Computed values

With DFT (r2SCAN), we obtain for C on N's site in h-BN (P63/mmc) (at the measured lattice, charge -1) (remark: such values missed their lab check, which had only other elements) an initial-state chemical shift of the B 1s binding energy with respect to the defect-free host, averaged over 3 atoms located 1.5 Å from the center of the defect of -2.58 eV, an initial-state chemical shift of the B 1s binding energy with respect to the defect-free host, averaged over 3 atoms located 2.9 Å from the center of the defect of -1.05 eV and an initial-state chemical shift of the B 1s binding energy with respect to the defect-free host, averaged over 2 atoms located 3.3 Å from the center of the defect of -0.58 eV.